Calculated properties

Calculations on Tl₂MgSnS₄ [No. 121] with r2SCAN meta-GGA yield a net moment of 0.00 μB per atom.

Calculations on Zr₃PbC [No. 221] with r2SCAN+rVV10 yield a net moment of 0.00 μB per atom.

Calculations on Co₆C₁₃O₁₂S₂ [No. 9] with r2SCAN+rVV10 yield a net moment of 0.00 μB per atom.

With r2SCAN meta-GGA, we obtain for PdF3 [P321] a net moment of 0.08 μB per atom. In the lab, PdF3 (phase not stated) shows a saturation moment per atom of 0.225 μB (4.2 K).